Within DFT-LDA, rhombohedral Sc$_{3}$GaO$_{6}$ (space group R3) (+1.2% [1-100] uniaxial strain) (remark: doubtful) is found to have an average electron effective mass of 1.82 m_e.

Ga<sub>2</sub>InAlS<sub>6</sub> (space group R3, No. 146) ([11-20] axis strained by +3%, remaining dimensions unchanged) was studied in PBE+D3, where its average electron effective mass equals 0.08 m_e.

trigonal Mo$_{2}$S$_{3}$Se (space group P3m1) (uniaxial ε_[1-100] = +3.6%, ε$_{⊥}$ = 0) was studied in DFT-LDA, where its average electron effective mass equals 0.59 m_e.

MoSeTe (space group P-6m2) was studied in DFT-LDA (remark: doubtful), where its average electron effective mass equals 0.48 m_e.

Within DFT (PBE), monoclinic Li$_{4}$Cl$_{3}$Br (space group C2/m) is found to have an average electron effective mass of 0.45 m_e.

monoclinic Cs$_{2}$LiGaH$_{4}$F$_{2}$ (space group C2/m) (uniaxial ε_[001] = +2%, ε$_{⊥}$ = 0) was studied in PBE+D4, where its average electron effective mass equals 0.60 m_e.

Sr2GeMnO6 (space group P-3m1) was studied in r2SCAN meta-GGA (remark: not the ground state), where its average electron effective mass equals 2.08 m_e.

KTlF4 (space group I4/mcm) was studied in DFT (PBE), where its average electron effective mass equals 0.72 m_e.

thortveitite-type cadmium pyroarsenate ((001) biaxial strain, ε = +1.5%) was studied in DFT (PBE) (remark: doubtful: the differences between the cells may be largely numerical noise or rounding), where its average electron effective mass equals 0.26 m_e.

Within r2SCAN meta-GGA, monoclinic SnSSe (space group Cc) is found to have an average electron effective mass of 0.32 m_e.

Within DFT (PBEsol), orthorhombic Cs$_{2}$HgTe$_{2}$ (space group Pbam) (lattice fixed to that of Cs$_{2}$HgSe$_{2}$) is found to have an average electron effective mass of 0.41 m_e.

Within DFT (PBEsol), monoclinic sodium hydroxide ((001) biaxial strain, ε = +2%) is found to have an average electron effective mass of 0.46 m_e.